Simulation summary

* amorphous SiO<sub>2</sub> with a surface F density of 4.1 nm⁻², reaction MoOCl4 → MoOCl3* + Cl* (opening one of the surface's Si-O bonds), lateral cell area 1.45 nm², under 10 Pa of gas: transition-state theory on rev-vdW-DF2//r2SCAN+rVV10 (remark: this method missed its lab check on sticking probabilities; a higher saddle may lie on the way; one patch of a glass that a learned potential made; the product can fall back, so it assumes a further step that takes 1 s; the product may have a lower form; the slab has a lower form; with estimated vibrations) base-10 logarithm of the per-site net rate in s⁻¹ at 150 °C, assuming no competing reactions -10.2, base-10 logarithm of the per-site net rate in s⁻¹ at 250 °C, assuming no competing reactions -10.8, base-10 logarithm of the per-site net rate in s⁻¹ at 350 °C, assuming no competing reactions -11.3, base-10 logarithm of the per-site net rate in s⁻¹ at 450 °C, assuming no competing reactions -11.6
* amorphous HfO2 with 6.7 OH per nm², carrying the product of O-H* + Mo(NtBu)2(NMe2)2 → O-Mo(NtBu)2(NMe2)* + HNMe2, H2 adsorbed, 2.39 nm² cell: rev-vdW-DF2//r2SCAN+rVV10 (remark: not checked against measurements; one patch of a glass that a learned potential made; the reference surface relaxed to a lower form) E<sub>ads</sub> of the molecule (negative = bound) -0.07 eV
* bare Mo(110), reaction C7H15F3NSi* → CH2* + C6H13F3NSi* at a full inhibitor layer of (dimethylamino)dimethyl(3,3,3-trifluoropropyl)silane (bound by SiMe2(C2H4CF3)(NMe2) → SiC7H15NF3* + ½ H2; 2.0 per nm²), 1.54 nm² cell: transition-state theory on optB88-vdW//r2SCAN+rVV10 (remark: r2SCAN+rVV10 missed its lab check on layers' densities and losses; faster ways of decomposing weren't searched; the product can fall back, so it assumes a further step that takes 1 s; the products may lie far above their lowest places; the reference surface relaxed to a lower form; with estimated vibrations) base-10 logarithm of the per-site net rate in s⁻¹ at 150 °C, assuming no competing reactions 1.7, base-10 logarithm of the per-site net rate in s⁻¹ at 250 °C, assuming no competing reactions 1.3, base-10 logarithm of the per-site net rate in s⁻¹ at 350 °C, assuming no competing reactions 1.0, base-10 logarithm of the per-site net rate in s⁻¹ at 450 °C, assuming no competing reactions 0.8
* Ru(0001) (clean surface), reaction Ru(tmm)(CO)3 → C7H5O3Ru* + H* (by C-H scission; Ru(tmm)(CO)3 = tricarbonyl(trimethylenemethane)ruthenium) at a full inhibitor layer of butyltrihydroxysilane (bound by Si(nBu)(OH)3 → SiC4H11O3* + ½ H2; 5.1 per nm²), less one molecule per cell,, 1.57 nm² supercell: r2SCAN+rVV10 (remark: an unconfirmed saddle; the reference layer relaxed to a lower form) C–H distance of the forming or breaking bond in the activated complex 1.49 angstrom, H–Ru distance of the forming or breaking bond in the activated complex 3.18 angstrom, C–Ru distance of the forming or breaking bond in the activated complex 2.21 angstrom
* bare TiN(100), reaction TiCl4 → TiCl4* (between the inhibitors) at a full inhibitor layer of acetylacetone (enol) (bound by Hacac → C5H7O2* + ½ H2; 3.4 per nm²), less one molecule per cell,, 1.78 nm² cell, gas at 10 Pa: transition-state theory on optB88-vdW//r2SCAN+rVV10 (remark: not checked against measurements; from a constrained structure, not a true saddle; the adsorbed precursor is ionized, so this holds only at about one per cell; the top may be a constrained point on the way into the layer; with estimated vibrations) log10 of the rate constant from the adsorbed state in s⁻¹ at 250 °C 10.4
* Cu(111) (clean surface), reaction [C2H3O2]* + Hf(OiPr)4 → OiPr* + [C2H3O2]Hf(OiPr)3* (Hf(OiPr)4 = tetraisopropoxohafnium) at a full inhibitor layer of acetic acid (bound by AcOH → C2H3O2* + ½ H2; 6.7 per nm²), less one molecule per cell,, 1.48 nm² supercell: r2SCAN+rVV10 (remark: not checked against measurements) reaction energy from the separated reactants to the adsorbed products -1.04 eV
* W(110) (clean surface), HfCl4 adsorbed on a full inhibitor layer of imidazole (bound by imidazole → C3H3N2* + ½ H2; 6.1 per nm²), less one molecule per cell,, 1.48 nm² supercell: rev-vdW-DF2//r2SCAN+rVV10 (remark: not checked against measurements; the inhibitors move aside, over an unknown barrier) E<sub>ads</sub> of the molecule (negative = bound) -1.11 eV
* amorphous Al<sub>2</sub>O<sub>3</sub> with 7.2 OH/nm², reaction O-H* + MoO2(acac)2 → O-MoO2(acac)* + Hacac (MoO2(acac)2 = bis(acetylacetonato)dioxomolybdenum) at a full inhibitor layer of (dimethylamino)trimethylsilane (bound by SiMe3(NMe2) + H* → SiC3H9* + C2H7N; 2.7 per nm²), 1.11 nm² supercell: ωB97M-V//r2SCAN+rVV10 (remark: not checked against measurements; from a constrained structure, not a true saddle; one patch of a glass that a learned potential made; the slab has a lower form; the true top may be higher) E<sub>TS</sub> relative to the separated reactants 0.30 eV, surface reaction barrier starting from the adsorbed state 1.29 eV
* bare (110) face of RuO<sub>2</sub>, reaction HfCl4 → HfCl3* + Cl* at a full inhibitor layer of aniline (bound by aniline → C6H6N* + H*; 1.7 per nm²), lateral cell area 1.18 nm², under 10 Pa of gas: transition-state theory on optB88-vdW//r2SCAN+rVV10 (remark: not checked against measurements; an unconfirmed saddle; its electronic state is in doubt; r2SCAN+rVV10's magnetism here may be an artefact; the inhibitors move aside, over an unknown barrier; with estimated vibrations) Arrhenius parameter E<sub>a</sub> for the rate constant from the adsorbed state at 250 °C 0.04 eV, log10 of the rate constant from the adsorbed state in s⁻¹ at 250 °C 12.7, base-10 logarithm of the reverse rate coefficient in s⁻¹ at 250 °C 11.1, log₁₀ of the forward reaction rate per surface site (s⁻¹) at 250 °C, back reaction ignored 4.1
* amorphous TiO<sub>2</sub> with 4.1 OH/nm², reaction Mo(C6H6)2 → Mo(C6H6)* + C6H6, 1.46 nm² supercell: optB88-vdW//r2SCAN+rVV10 (remark: r2SCAN+rVV10 missed its lab check on barriers; a lower path may exist; a spin crossing wasn't calculated; an electron probably moves on adsorption; one patch of a glass that a learned potential made; the adsorbed molecule is an ion; the saddle covers only part of the step; the saddle may be that of another motion) surface reaction barrier starting from the adsorbed state 1.18 eV
* clean TiSi<sub>2</sub>(001) with the C54 structure, reaction C4H9S* + H2 → BuSH + H* at a full inhibitor layer of butanethiol (bound by BuSH → C4H9S* + H*; 5.1 per nm²), lateral cell area 1.57 nm², under 10 Pa of gas: transition-state theory on rev-vdW-DF2//r2SCAN+rVV10 (remark: r2SCAN+rVV10 missed its lab check on layers' densities and losses; a higher saddle may lie on the way; the slab has a lower form) Arrhenius parameter E<sub>a</sub> for the rate constant from the adsorbed state at 250 °C 0.73 eV, log10 of the rate constant from the adsorbed state in s⁻¹ at 250 °C 2.6, base-10 logarithm of the reverse rate coefficient in s⁻¹ at 250 °C 10.4, log10 of the reactive sticking coefficient at 250 °C -14.5
* amorphous InGaZnO<sub>4</sub> with 6.9 OH/nm², reaction Ru(dmbd)(CO)3 → RuC9H10O3* (in which its C bonds to the surface's O; Ru(dmbd)(CO)3 = tricarbonyl(2,3-dimethylbutadiene)ruthenium), lateral cell area 1.16 nm², under 10 Pa of gas: transition-state theory on rev-vdW-DF2//r2SCAN+rVV10 (remark: this method missed its lab check on sticking probabilities; one patch of a glass that a learned potential made; the product can fall back, so it assumes a further step that takes 1 s; the slab has a lower form; with estimated vibrations) base-10 logarithm of the per-site net rate in s⁻¹ at 150 °C, assuming no competing reactions -10.4, base-10 logarithm of the per-site net rate in s⁻¹ at 250 °C, assuming no competing reactions -11.4, base-10 logarithm of the per-site net rate in s⁻¹ at 350 °C, assuming no competing reactions -12.0, base-10 logarithm of the per-site net rate in s⁻¹ at 450 °C, assuming no competing reactions -12.5